Within HSE06 on r2SCAN geometries, a Zn atom (bonded to 4 O; 3.75 Å from the defect) at interstitial H (charge -1; as H on metal; nearest metals Ga at 1.7 Å, Zn at 1.7 Å, Zn at 3.4 Å, In at 3.6 Å and Zn at 3.6 Å) in amorphous InGaZnO4 of low density (4.75 g/cm³) (remark: such values missed their lab check; a learned potential made the glass; usually not the lowest form at this charge) is found to have a QCC C_Q for Zn-67 of -28.7 MHz.